First-principles data

Within rVV10, Hf1 Mo1 Se2 Te2 (space group P-6m2) is found to have a density of states within about 0.2 eV of the Fermi level of 0.426 states/eV per atom.
Within SCAN, Li$_2$MnSnSe$_4$ (space group I$\bar{4}$, No. 82) ((001)-plane biaxial strain: -1.5%) is found to have a largest spin moment on one atom of 4.387 μB.
CrAlH6 (space group R-3) was studied in BEEF-vdW, where its energy of formation equals 0.16 eV per atom.
Within HSE06, LaFe$_2$Al (space group R$\bar{3}$m, No. 166) (remark: doubtful) is found to have a bulk modulus of 60 GPa.